PBEsol predicts that Sc2HfSiO7 (space group Cm) has an E_f of -3.38 eV per atom.